formula	space group	theory	remark	result
stillwellite-type BaBPO₅	-	r2SCAN	signs depend on the cell's orientation	frequency-doubling coefficient d11 0.01 pm/V
Nb₁₂MoO₃₃ (niobium molybdenum oxide)	#1	r2SCAN	signs depend on the cell's orientation	frequency-doubling coefficient d33 0.00 pm/V; frequency-doubling coefficient d16 0.00 pm/V; frequency-doubling coefficient d23 0.00 pm/V; frequency-doubling coefficient d32 0.00 pm/V